Computed values

DFT-PBE run on tetragonal HfO₂(100) surface (P4₂/nmc), 7.2 Å film finished: ionisation energy = 5.9 eV